{"compound": "ReTeSe", "space_group": "F-43m", "method": "Boltzmann equation in r2SCAN+rVV10", "share of the lattice thermal conductivity that is tunnelling between modes at 300 K by the Boltzmann equation in r2SCAN [%]": 0.75, "ratio of the best direction's lattice thermal conductivity to the worst's at 300 K by the Boltzmann equation in r2SCAN": 1.00, "lattice thermal conductivity in its worst direction at 300 K by the Boltzmann equation in r2SCAN [W/(m K)]": 10.71, "mean width of the phonons, as a share of their frequency, at 300 K by the Boltzmann equation in r2SCAN [%]": 0.28, "mean lattice thermal conductivity at 300 K by the Boltzmann equation in r2SCAN [W/(m K)]": 10.71}
{"compound": "AlAgGeSe4", "space_group": "I-4", "method": "Boltzmann equation in r2SCAN", "share of the lattice thermal conductivity that is tunnelling between modes at 300 K by the Boltzmann equation in r2SCAN [%]": 3.57, "ratio of the best direction's lattice thermal conductivity to the worst's at 300 K by the Boltzmann equation in r2SCAN": 1.01, "lattice thermal conductivity in its worst direction at 300 K by the Boltzmann equation in r2SCAN [W/(m K)]": 2.02, "mean width of the phonons, as a share of their frequency, at 300 K by the Boltzmann equation in r2SCAN [%]": 2.23, "mean lattice thermal conductivity at 300 K by the Boltzmann equation in r2SCAN [W/(m K)]": 2.03}
{"compound": "GaSc3O6", "space_group": "R-3", "method": "Boltzmann equation in r2SCAN", "share of the lattice thermal conductivity that is tunnelling between modes at 300 K by the Boltzmann equation in r2SCAN [%]": 6.36, "ratio of the best direction's lattice thermal conductivity to the worst's at 300 K by the Boltzmann equation in r2SCAN": 1.09, "lattice thermal conductivity in its worst direction at 300 K by the Boltzmann equation in r2SCAN [W/(m K)]": 12.03, "mean width of the phonons, as a share of their frequency, at 300 K by the Boltzmann equation in r2SCAN [%]": 1.53, "mean lattice thermal conductivity at 300 K by the Boltzmann equation in r2SCAN [W/(m K)]": 12.73, "mean lattice thermal conductivity in r2SCAN at 300 K in grains of 20 nm [W/(m K)]": 4.63}
{"compound": "SnSi2S6", "space_group": "C2/c", "method": "Boltzmann equation in r2SCAN+rVV10", "share of the lattice thermal conductivity that is tunnelling between modes at 300 K by the Boltzmann equation in r2SCAN [%]": 5.00, "ratio of the best direction's lattice thermal conductivity to the worst's at 300 K by the Boltzmann equation in r2SCAN": 1.18, "lattice thermal conductivity in its worst direction at 300 K by the Boltzmann equation in r2SCAN [W/(m K)]": 2.65, "mean width of the phonons, as a share of their frequency, at 300 K by the Boltzmann equation in r2SCAN [%]": 1.30, "mean lattice thermal conductivity at 300 K by the Boltzmann equation in r2SCAN [W/(m K)]": 2.83}
{"compound": "ZnIn2Se4", "space_group": "I-4", "method": "Boltzmann equation in r2SCAN+rVV10", "share of the lattice thermal conductivity that is tunnelling between modes at 300 K by the Boltzmann equation in r2SCAN [%]": 1.32, "ratio of the best direction's lattice thermal conductivity to the worst's at 300 K by the Boltzmann equation in r2SCAN": 1.08, "lattice thermal conductivity in its worst direction at 300 K by the Boltzmann equation in r2SCAN [W/(m K)]": 4.74, "mean width of the phonons, as a share of their frequency, at 300 K by the Boltzmann equation in r2SCAN [%]": 0.88, "mean lattice thermal conductivity at 300 K by the Boltzmann equation in r2SCAN [W/(m K)]": 4.87}
{"compound": "AgAlTe2", "space_group": "I-42d", "method": "Boltzmann equation in r2SCAN", "share of the lattice thermal conductivity that is tunnelling between modes at 300 K by the Boltzmann equation in r2SCAN [%]": 5.00, "ratio of the best direction's lattice thermal conductivity to the worst's at 300 K by the Boltzmann equation in r2SCAN": 1.06, "lattice thermal conductivity in its worst direction at 300 K by the Boltzmann equation in r2SCAN [W/(m K)]": 1.58, "mean width of the phonons, as a share of their frequency, at 300 K by the Boltzmann equation in r2SCAN [%]": 2.50, "mean lattice thermal conductivity at 300 K by the Boltzmann equation in r2SCAN [W/(m K)]": 1.65, "mean lattice thermal conductivity in r2SCAN at 300 K in grains of 20 nm [W/(m K)]": 0.61}
{"compound": "calcium bismuth tantalate (CaBi2Ta2O9)", "space_group": "Cmc2_1", "method": "Boltzmann equation in r2SCAN", "share of the lattice thermal conductivity that is tunnelling between modes at 300 K by the Boltzmann equation in r2SCAN [%]": 41.07, "ratio of the best direction's lattice thermal conductivity to the worst's at 300 K by the Boltzmann equation in r2SCAN": 2.08, "lattice thermal conductivity in its worst direction at 300 K by the Boltzmann equation in r2SCAN [W/(m K)]": 0.88, "mean width of the phonons, as a share of their frequency, at 300 K by the Boltzmann equation in r2SCAN [%]": 4.49, "mean lattice thermal conductivity at 300 K by the Boltzmann equation in r2SCAN [W/(m K)]": 1.51}
{"compound": "Zn3HgTe4", "space_group": "Pmn2_1", "method": "Boltzmann equation in r2SCAN+rVV10", "share of the lattice thermal conductivity that is tunnelling between modes at 300 K by the Boltzmann equation in r2SCAN [%]": 4.38, "ratio of the best direction's lattice thermal conductivity to the worst's at 300 K by the Boltzmann equation in r2SCAN": 1.41, "lattice thermal conductivity in its worst direction at 300 K by the Boltzmann equation in r2SCAN [W/(m K)]": 2.05, "mean width of the phonons, as a share of their frequency, at 300 K by the Boltzmann equation in r2SCAN [%]": 1.64, "mean lattice thermal conductivity at 300 K by the Boltzmann equation in r2SCAN [W/(m K)]": 2.47}
{"compound": "LaRhI", "space_group": "P-3m1", "method": "Boltzmann equation in r2SCAN+rVV10", "share of the lattice thermal conductivity that is tunnelling between modes at 300 K by the Boltzmann equation in r2SCAN [%]": 2.19, "mean width of the phonons, as a share of their frequency, at 300 K by the Boltzmann equation in r2SCAN [%]": 1.39}
{"compound": "SnAl4Sb2Se", "space_group": "I-42m", "method": "Boltzmann equation in r2SCAN+rVV10", "share of the lattice thermal conductivity that is tunnelling between modes at 300 K by the Boltzmann equation in r2SCAN [%]": 0.43, "ratio of the best direction's lattice thermal conductivity to the worst's at 300 K by the Boltzmann equation in r2SCAN": 1.17, "lattice thermal conductivity in its worst direction at 300 K by the Boltzmann equation in r2SCAN [W/(m K)]": 18.25, "mean width of the phonons, as a share of their frequency, at 300 K by the Boltzmann equation in r2SCAN [%]": 0.54, "mean lattice thermal conductivity at 300 K by the Boltzmann equation in r2SCAN [W/(m K)]": 20.32}
{"compound": "PdMgTe", "space_group": "F-43m", "method": "Boltzmann equation in r2SCAN+rVV10", "share of the lattice thermal conductivity that is tunnelling between modes at 300 K by the Boltzmann equation in r2SCAN [%]": 1.70, "mean width of the phonons, as a share of their frequency, in r2SCAN with dispersion forces at 300 K [%]": 1.9}
{"compound": "ZnDyAsO", "space_group": "P4/nmm", "method": "Boltzmann equation in r2SCAN", "share of the lattice thermal conductivity that is tunnelling between modes at 300 K by the Boltzmann equation in r2SCAN [%]": 2.64, "ratio of the best direction's lattice thermal conductivity to the worst's at 300 K by the Boltzmann equation in r2SCAN": 2.72, "lattice thermal conductivity in its worst direction at 300 K by the Boltzmann equation in r2SCAN [W/(m K)]": 2.69, "mean width of the phonons, as a share of their frequency, at 300 K by the Boltzmann equation in r2SCAN [%]": 2.40, "mean lattice thermal conductivity in r2SCAN at 300 K [W/(m K)]": 5.77}
{"compound": "pyrite-type MgSe2", "method": "Boltzmann equation in r2SCAN+rVV10", "share of the lattice thermal conductivity that is tunnelling between modes at 300 K by the Boltzmann equation in r2SCAN [%]": 1.83, "ratio of the best direction's lattice thermal conductivity to the worst's at 300 K by the Boltzmann equation in r2SCAN": 1.00, "lattice thermal conductivity in its worst direction at 300 K by the Boltzmann equation in r2SCAN [W/(m K)]": 7.39, "mean width of the phonons, as a share of their frequency, at 300 K by the Boltzmann equation in r2SCAN [%]": 1.12, "mean lattice thermal conductivity at 300 K by the Boltzmann equation in r2SCAN [W/(m K)]": 7.39}
{"compound": "AlInCu2S4", "space_group": "I-4", "method": "Boltzmann equation in r2SCAN", "share of the lattice thermal conductivity that is tunnelling between modes at 300 K by the Boltzmann equation in r2SCAN [%]": 2.05, "ratio of the best direction's lattice thermal conductivity to the worst's at 300 K by the Boltzmann equation in r2SCAN": 1.10, "lattice thermal conductivity in its worst direction at 300 K by the Boltzmann equation in r2SCAN [W/(m K)]": 5.88, "mean width of the phonons, as a share of their frequency, at 300 K by the Boltzmann equation in r2SCAN [%]": 3.58, "mean lattice thermal conductivity at 300 K by the Boltzmann equation in r2SCAN [W/(m K)]": 6.29}
{"compound": "GaLaBaO4", "space_group": "P2_12_12_1", "method": "Boltzmann equation in r2SCAN", "share of the lattice thermal conductivity that is tunnelling between modes at 300 K by the Boltzmann equation in r2SCAN [%]": 21.41, "ratio of the best direction's lattice thermal conductivity to the worst's at 300 K by the Boltzmann equation in r2SCAN": 1.05, "lattice thermal conductivity in its worst direction at 300 K by the Boltzmann equation in r2SCAN [W/(m K)]": 1.98, "mean width of the phonons, as a share of their frequency, in r2SCAN at 300 K [%]": 3.2, "mean lattice thermal conductivity at 300 K by the Boltzmann equation in r2SCAN [W/(m K)]": 2.04}
{"compound": "wurtzite zinc telluride", "space_group": "P6_3mc", "method": "Boltzmann equation in r2SCAN", "share of the lattice thermal conductivity that is tunnelling between modes at 300 K by the Boltzmann equation in r2SCAN [%]": 0.00, "ratio of the best direction's lattice thermal conductivity to the worst's at 300 K by the Boltzmann equation in r2SCAN": 1.03, "lattice thermal conductivity in its worst direction at 300 K by the Boltzmann equation in r2SCAN [W/(m K)]": 15.67, "mean width of the phonons, as a share of their frequency, at 300 K by the Boltzmann equation in r2SCAN [%]": 1.00, "mean lattice thermal conductivity in r2SCAN at 300 K [W/(m K)]": 15.85, "experiment": "ZnTe (cubic, F-43m): thermal conductivity = 0.18 W/(cm K) (300 K)"}